Simulation summary

NbVSi (Pnma), (001) surface plane, 7.9 Å film
functional: N12
WF: 3.98 eV

hR24-tungsten triboride, (10$\bar{1}$0) surface plane, 4.5 Å film
functional: r2SCAN+SOC
WF: 5.40 eV

ScTiIr (Pnma), (100) surface plane, 9.7 Å film
functional: LDA
WF: 2.58 eV

InSnSb (P3m1), (11-20) surface, 8.6 Å film
functional: HSE06
WF: 4.20 eV

Zr$_{2}$AuC (Cmcm), (100) surface plane, 8.1 Å film
functional: AM05
WF: 2.98 eV

Ru$_{4}$FeAl$_{5}$ (P4/mmm), (110) surface plane, 4.2 Å film
functional: r2SCAN
remark: doubtful
WF: 4.75 eV

TaIrZn$_{2}$ (I$\bar{4}$m2), (100) surface plane, 6.3 Å film
functional: vdW-DF-C09
WF: 4.15 eV

RuCo$_{2}$Ni (P$\bar{6}$m2), (11$\bar{2}$0) surface plane, 5.1 Å film
functional: r2SCAN
WF: 4.41 eV